Simulation summary

Compound  Symmetry  System  Functional  Remark  Result
AgCu2  I4/mmm  -  r2SCAN  -  density of states within about 0.4 eV of the Fermi energy 0.288 states/eV per atom
TiTaSn4  I4/mcm  neutral native Sn interstitial, 24-atom host supercell  r2SCAN  -  density of states within about 0.4 eV of the Fermi energy 0.483 states/eV per atom
TaCu3Zn2  P4/mmm  neutral Zn antisite on the Cu site (14-fold site), 24-atom host supercell  vdW-DF-C09  -  density of states within about 0.4 eV of the Fermi energy 0.391 states/eV per atom
Au4Ag3Cd2  C2/m  -  r²SCAN+rVV10  doubtful  density of states within about 0.4 eV of the Fermi energy 0.245 states/eV per atom
TiRu2RhAl2  P4mm  -  LAK  -  density of states within about 0.4 eV of the Fermi energy 0.348 states/eV per atom
RhAl2  Fm-3m  -  r2SCAN  -  density of states within about 0.4 eV of the Fermi energy 0.431 states/eV per atom
MgScCuZn  F-43m  neutral Zn antisite on the Cu site, 32-atom host supercell  PBEsol  -  density of states within about 0.4 eV of the Fermi energy 0.474 states/eV per atom
CuBSe2  C2/m  P on the Se site (3-fold site), substituted fraction x = 1/16  PBEsol  -  density of states within about 0.4 eV of the Fermi energy 0.271 states/eV per atom
AgCu  R-3m  Ir on the Cu site, substituted fraction x = 1/16  PBEsol  -  density of states within about 0.4 eV of the Fermi energy 0.307 states/eV per atom
BaRuO3  P6_3mc  -  r2SCAN  doubtful: the cell's symmetry or starting geometry may have kept it from a lower structure  density of states within about 0.4 eV of the Fermi energy 0.584 states/eV per atom
Sc3ZnO  P6_3/m  C on the O site, substituted fraction x = 1/6  PBEsol  -  density of states within about 0.4 eV of the Fermi energy 0.814 states/eV per atom
Ag3SiTe4  Pmn2_1  -  WC  -  density of states within about 0.4 eV of the Fermi energy 0.490 states/eV per atom
MoPd12Sn3  P4/mmm  neutral Sn vacancy (site 2 of 2), 32-atom host supercell  r2SCAN  -  density of states within about 0.4 eV of the Fermi energy 0.499 states/eV per atom; spin polarisation of the electronic states near the Fermi level 15.78 %; largest atomic spin magnetic moment 0.827 Bohr magnetons
Y6AsSe5  C2/m  -  HSE12s  -  density of states within about 0.4 eV of the Fermi energy 0.383 states/eV per atom
Co3Ag  Pmmn  -  PBEsol  -  density of states within about 0.4 eV of the Fermi energy 1.092 states/eV per atom; spin polarisation of the electronic states near the Fermi level -71.79 %; GH 62.35 GPa; Hill-averaged Young's modulus 167.7 GPa; largest atomic spin magnetic moment 1.763 Bohr magnetons; Poisson's ratio (Voigt–Reuss–Hill average) 0.345
La2Pt4GaAl3  P-4m2  neutral interstitial H, 40-atom host supercell  r2SCAN  -  density of states within about 0.4 eV of the Fermi energy 0.623 states/eV per atom